DFT results

r2SCAN-L predicts that the titanium indium nitride Ti₂InN in R3̄m has a formation energy from the elements of -1.11 eV/atom.